We ran r2SCAN+rVV10 on KNaAg<sub>2</sub>Se<sub>2</sub> [P-3m1] and found that its effective mass of holes in the a–b plane is 0.30 m_e and its m*<sub>h</sub>,∥c is 4.0 m_e. When ErCuW<sub>2</sub>O<sub>8</sub> [P-1] is calculated with DFT-r2SCAN, the hole effective mass at 16° from the b axis is 2.4 m_e, the m<sub>h</sub>* (7° from a*) is 3.7 m_e and the effective mass of holes at 6° to the c-axis is 8.6 m_e.